{"formula": "(010) Nb2Co3Ag surface", "sg": "Ama2, #40", "case": "film thickness 4.1 Å", "xc": "PBEsol", "DOS within ~0.2 eV of EF [states/eV per atom]": 1.249, "spin polarization near the Fermi level [%]": -13.19, "maximum site-projected spin moment [μB]": 1.284}